At the HSE06 ΔSCF on r2SCAN geometries level, a Ga atom (neighbours O at 1.81, 1.84, 1.86 and 1.87 Å; nearest metal Zn at 2.88 Å) in low-density amorphous InGaZnO4 (5.53 g/cm³) (sample 4, generated by quenching, no defect introduced) (remark: not checked against measurements; a learned potential made the glass) shows a XPS chemical shift ΔEb of the Ga 2p level relative to its mean in the defect-free film of -0.35 eV.